First-principles data

crystal; case; method; remark; result
gaseous GaFCl⁺; singlet, cation of: chlorofluorogallium; ωB97X-D3(BJ); -; E_ZPE 0.103 eV
gaseous Rh(O2CH)2⁻; singlet, anion of: bis(formato)rhodium; ωB97X-D3(BJ); -; E_ZPE 1.269 eV
gaseous BFI2⁻; doublet, anion of: fluorodiiodoborane; ωB97X-D3(BJ); -; E_ZPE 0.162 eV
gaseous SiMeBr2⁺; singlet, cation of: dibromo(methyl)silicon; ωB97X-D3(BJ); -; "E_ZPE 1.080 eV; highest harmonic vibrational frequency 3179 cm-1"
gaseous SiFI2; name: fluorodiiodosilyl radical; ωB97X-D3(BJ); -; E_ZPE 0.132 eV
gaseous Ru(C4H6)(CO)⁺; doublet, cation of: (butadiene)(carbonyl)ruthenium; ωB97X-D3(BJ); -; E_ZPE 2.656 eV
gaseous SnEtCl⁻; doublet, anion of: chloro(ethyl)tin; ωB97X-D3(BJ); -; E_ZPE 1.763 eV
gaseous Rh(CO)3(NO); name: tricarbonyl(nitrosyl)rhodium; ωB97X-D3(BJ); -; E_ZPE 0.855 eV
gaseous SeO2Cl2⁺; doublet, cation of: dichlorodioxoselenium; ωB97X-D3(BJ); -; "E_ZPE 0.237 eV; lowest vibrational frequency in the harmonic approximation 150 cm-1; highest harmonic vibrational frequency 1072 cm-1"
gaseous ZnH(NEt2); name: (diethylamido)hydridozinc; ωB97X-D3(BJ); -; E_ZPE 3.955 eV
gaseous MgMeCl; name: chloro(methyl)magnesium; ωB97X-D3(BJ); -; "E_ZPE 0.980 eV; lowest vibrational frequency in the harmonic approximation 109 cm-1; highest harmonic vibrational frequency 3126 cm-1"
gaseous GaH2I⁺; doublet, cation of: dihydridoiodogallium; ωB97X-D3(BJ); -; E_ZPE 0.378 eV
gaseous InCl(PH3)⁺; doublet, cation of: chloro(phosphine)indium; ωB97X-D3(BJ); -; "E_ZPE 0.761 eV; lowest vibrational frequency in the harmonic approximation 62 cm-1; highest harmonic vibrational frequency 2557 cm-1"
gaseous MoCl(NMe2)⁺; quartet, cation of: chloro(dimethylamido)molybdenum; ωB97X-D3(BJ); -; E_ZPE 2.273 eV
gaseous ZnEt2(thf); name: diethyl(tetrahydrofuran)zinc; ωB97X-D3(BJ); -; E_ZPE 6.781 eV
gaseous Fe(C4H6)(CO)⁺; quartet, cation of: (butadiene)(carbonyl)iron; ωB97X-D3(BJ); -; E_ZPE 2.588 eV
gaseous BCl2(OSiMe3)⁻; doublet, anion of: dichloro(trimethylsiloxy)borane; ωB97X-D3(BJ); the ion is at best metastable; E_ZPE 3.298 eV
gaseous ZnHMe⁺; doublet, cation of: hydrido(methyl)zinc; ωB97X-D3(BJ); -; "E_ZPE 1.045 eV; lowest vibrational frequency in the harmonic approximation 233 cm-1; highest harmonic vibrational frequency 3229 cm-1"
gaseous Sn(iPr)(NMe2)2; name: bis(dimethylamido)(isopropyl)tin; ωB97X-D3(BJ); -; E_ZPE 7.007 eV
gaseous NClBr; name: bromochloronitrogen; ωB97X-D3(BJ); -; E_ZPE 0.103 eV
gaseous WOCl4(C2H4)⁺; doublet, rearranged, cation of: tetrachloro(ethylene)oxotungsten; ωB97X-D3(BJ); -; E_ZPE 1.684 eV
gaseous TiCl3; name: titanium trichloride; ωB97X-D3(BJ); -; E_ZPE 0.105 eV
gaseous InMe2(NMe3); name: dimethyl(trimethylamine)indium; ωB97X-D3(BJ); -; E_ZPE 5.275 eV
gaseous RhH(PF3)⁻; doublet, anion of: hydrido(trifluorophosphine)rhodium; ωB97X-D3(BJ); -; "E_ZPE 0.407 eV; lowest vibrational frequency in the harmonic approximation 137 cm-1; highest harmonic vibrational frequency 1527 cm-1"
gaseous Pd(allyl)F⁺; doublet, cation of: (allyl)fluoropalladium; ωB97X-D3(BJ); -; E_ZPE 2.006 eV
gaseous BCl(OH)⁺; singlet, cation of: chloro(hydroxo)boron; ωB97X-D3(BJ); -; E_ZPE 0.477 eV
gaseous AsH2(NEtMe); name: (ethylmethylamino)arsine; ωB97X-D3(BJ); -; E_ZPE 3.475 eV
gaseous NbOBr⁺; doublet, cation of: bromooxoniobium; ωB97X-D3(BJ); -; E_ZPE 0.103 eV
gaseous Sb(OEt)⁻; doublet, anion of: ethoxoantimony; ωB97X-D3(BJ); -; E_ZPE 1.884 eV
gaseous (COF)2⁻; doublet, anion of: oxalyl fluoride; ωB97X-D3(BJ); -; "E_ZPE 0.587 eV; lowest vibrational frequency in the harmonic approximation 141 cm-1; highest harmonic vibrational frequency 1846 cm-1"
gaseous BMe2(NMe3)⁺; singlet, cation of: dimethyl(trimethylamine)boron; ωB97X-D3(BJ); -; E_ZPE 5.541 eV
gaseous Ni(CO)2(PH3)⁺; doublet, cation of: dicarbonyl(phosphine)nickel; ωB97X-D3(BJ); -; E_ZPE 1.164 eV